{"compound": "Ca2N", "system": "(11-20) film, about 9 Å thick, with Sr for the outermost Ca", "method": "PBEsol", "density of states within about 0.2 eV of the Fermi level [states/eV per atom]": 0.388}
{"compound": "IrPtAl2", "space_group": "P4/mmm", "method": "LDA", "density of states within about 0.2 eV of the Fermi level [states/eV per atom]": 0.242, "mean Fermi velocity [10⁵ m/s]": 8.576}
{"compound": "η-AuSn4", "space_group": "Ccce", "system": "(001) surface, 6.5 Å film", "method": "PBEsol", "remark": "doubtful", "density of states within about 0.2 eV of the Fermi level [states/eV per atom]": 0.559}
{"compound": "Cd2SSe (11-20)", "space_group": "R-3m", "system": "5.9 Å film", "method": "PBEsol", "remark": "doubtful", "density of states within about 0.2 eV of the Fermi level [states/eV per atom]": 0.385}
{"compound": "GeSiCSn", "space_group": "P3m1", "method": "PW91", "density of states within about 0.2 eV of the Fermi level [states/eV per atom]": 0.067}
{"compound": "PtSeTe", "space_group": "P3m1", "method": "LDA", "density of states within about 0.2 eV of the Fermi level [states/eV per atom]": 0.351}
{"compound": "TaV (100)", "space_group": "Cmmm", "system": "4.8 Å film", "method": "PBE", "density of states within about 0.2 eV of the Fermi level [states/eV per atom]": 0.927}
{"compound": "Mn3Ir", "space_group": "P63/mmc", "system": "(0001) surface, 6.0 Å film", "method": "PBEsol", "remark": "doubtful", "density of states within about 0.2 eV of the Fermi level [states/eV per atom]": 1.685}
{"compound": "Heusler MnAu2Al", "method": "LDA", "density of states within about 0.2 eV of the Fermi level [states/eV per atom]": 0.406, "mean Fermi velocity [10⁵ m/s]": 7.825, "spin polarisation near the Fermi level [%]": -26.23, "largest spin moment on one atom [μB]": 3.720}
{"compound": "Ni3GeSi2 (001)", "space_group": "Pmmn", "system": "4.8 Å film", "method": "PBE", "density of states within about 0.2 eV of the Fermi level [states/eV per atom]": 0.490}
{"compound": "CdI2-type titanium ditelluride", "method": "optB86b-vdW", "density of states within about 0.2 eV of the Fermi level [states/eV per atom]": 0.501, "mean Fermi velocity [10⁵ m/s]": 3.965}
{"compound": "half-Heusler LuAuSn (110)", "system": "9.3 Å film", "method": "PBEsol", "density of states within about 0.2 eV of the Fermi level [states/eV per atom]": 0.443}
{"compound": "BaSi (barium monosilicide)", "space_group": "Cmcm", "system": "(100) surface, 7.4 Å film", "method": "BLYP", "density of states within about 0.2 eV of the Fermi level [states/eV per atom]": 0.836}
{"compound": "SnGe", "space_group": "P6_3mc", "method": "LDA", "density of states within about 0.2 eV of the Fermi level [states/eV per atom]": 0.045}
{"compound": "Fe2Co3 (001)", "space_group": "I4/mmm", "system": "21.3 Å film", "method": "PW91", "density of states within about 0.2 eV of the Fermi level [states/eV per atom]": 0.665, "spin polarisation near the Fermi level [%]": -57.92, "largest spin moment on one atom [μB]": 2.790}
{"compound": "MoIr (10-10)", "space_group": "R-3m", "system": "5.5 Å film", "method": "PBEsol", "density of states within about 0.2 eV of the Fermi level [states/eV per atom]": 1.117}
{"compound": "GeSb2Se2Te2", "space_group": "R-3m", "system": "(10-11) surface, 3.5 Å film", "method": "r2SCAN", "density of states within about 0.2 eV of the Fermi level [states/eV per atom]": 0.402}
{"compound": "LaNi2SnSi", "space_group": "I4mm", "method": "PBE", "density of states within about 0.2 eV of the Fermi level [states/eV per atom]": 0.778}
{"compound": "AuGa2", "system": "(111) film, about 14 Å thick", "method": "r2SCAN+rVV10", "remark": "doubtful", "density of states within about 0.2 eV of the Fermi level [states/eV per atom]": 0.339}
{"compound": "SrCo2As2", "space_group": "I4/mmm", "method": "PBE", "density of states within about 0.2 eV of the Fermi level [states/eV per atom]": 0.998}
{"compound": "Si2CGe (11-20)", "space_group": "R3m", "system": "5.0 Å film", "method": "LDA", "density of states within about 0.2 eV of the Fermi level [states/eV per atom]": 0.300}
{"compound": "α-tantalum hemicarbide (10-10)", "system": "10.8 Å film", "method": "PBE", "density of states within about 0.2 eV of the Fermi level [states/eV per atom]": 0.704}
{"compound": "rock-salt tantalum carbide (001)", "space_group": "Fm-3m", "system": "6.7 Å film", "method": "PBEsol", "density of states within about 0.2 eV of the Fermi level [states/eV per atom]": 0.325}
{"compound": "alpha′-Ag3In (111)", "system": "7.2 Å film", "method": "LDA", "remark": "doubtful", "density of states within about 0.2 eV of the Fermi level [states/eV per atom]": 0.481}